Calculated properties

RPBE predicts that a Si dangling bond (backed by two Si and one O) near the interface of Al-doped HfO2/SiO2 on Si(001) (0.4 Å into the Si from interface 4, the lower (001) face of Si against SiO2, total charge 0, reaction: Si• + H2 → Si-H + H) (remark: one path at one site in one model; the released atom ends up bonded, not free; an end point may not be fully relaxed; more than one step, with one saddle converged; the path dips below its start; the reactants have a lower arrangement; the same calculation in HSE06 missed its lab check) has a forward activation energy of 0.84 eV.

r2SCAN+rVV10 predicts that a shorted capacitor of tetragonal (P4mm) PbTiO3 (001) between VN(001) electrodes (16 cation planes thick, ending in TiO2 below and PbO above, rock-salt VN strained to fit the film, abrupt single-domain model, polarized away from the top interface, planes counted from the interface that the polarization points away from) (remark: not checked against measurements; the electrode is strained by up to 5.3%) has a DOS(E_F) of cation plane 1 of 0.047 per eV per cation, a DOS(E_F) of cation plane 2 of 0.60 per eV per cation, a DOS(E_F) of cation plane 3 of 0.0071 per eV per cation, a DOS(E_F) of cation plane 4 of 0.46 per eV per cation, a DOS(E_F) of cation plane 5 of 0.0043 per eV per cation and a DOS(E_F) of cation plane 6 of 0.36 per eV per cation.

PBEsol gives the band of the C-H stretch of CH bonded to two C and two Mo (the higher in wavenumber of 2 such; one mode per cell) at the reacting site after the step C5H5* → C5H4* + H* (earlier: Cp is adsorbed alone) on pristine Mo(110) slab (lateral cell size 1.1 nm²) (remark: the product may have lower forms) an average bond length for the stretching mode of 1.124 Å.

r2SCAN ΔSCF on HSE06 geometries predicts that a Ga atom (bonded to 4 O at 1.81 to 2.19 Å; 3.0 Å from the defect's centre; 4.3 Å into the β-Ga2O3 from the interface) at an O vacancy (charge +2; 3.1 Å into the β-Ga2O3 from the interface) in a stack of non-crystalline Al2O3 on the (-201) plane of beta-phase Ga2O3 (remark: atoms' shifts narrowly missed their lab check; one small model of the interface; the glass has partly ordered) has a Ga 2p CLS vs. the mean Ga 2p line in pristine β-Ga2O3 of 1.08 eV.

ωB97X-D3(BJ) gives the post-reaction complex for the gas-phase ligand metathesis HfH3(CH3O) + SiH4 → HfH4 + SiH3OCH3 (total electron spin 0) a r_Hf–O (bond cleaved in the reaction) of 2.15 Å, a Mayer bond index of the Hf-O bond that the reaction cleaves of 0.46, a r_Si–H (bond cleaved in the reaction) of 1.88 Å, a Mayer bond index of the Si-H bond that the reaction cleaves of 0.34, a Hf-H internuclear distance for the bond formed in going from reactants to products of 1.91 Å and a Hf-H MBO (bond formed on reaction) of 0.60.

HSE06 gives a N–N defect pair (N_O–N_O) in anatase titanium dioxide (charge -1, spin 1/2, about C1 symmetry, nucleus: O with 3 Ti at 1.89 to 2.02 Å, 2.8 Å from the atom with the most spin) (remark: this charge is never the stable one) an integrated p spin density inside the atomic PAW sphere of 0.017 electrons.

rev-vdW-DF2//r2SCAN+rVV10 predicts that the reaction F(g) → F(surface) on F-covered Au(111) at a coverage of 4.6 F atoms/nm², starting from the clean surface (lateral cell area of 0.87 nm²) (remark: r2SCAN+rVV10 missed its lab check) has a cumulative average reaction energy up to this coverage, starting from zero of -2.85 eV.

PBEsol predicts that randomly distributed substitutional Ta on Sc sites in scandium trialuminide (Pm-3m) (c = 2.9/100 per lattice site, or 12% relative to Sc sites only) has an RMS atomic displacement from lattice sites of 0.02 Å and a largest principal lattice strain in any cell vs. the perfect crystal at the same volume (±2 points) of 0.1 %.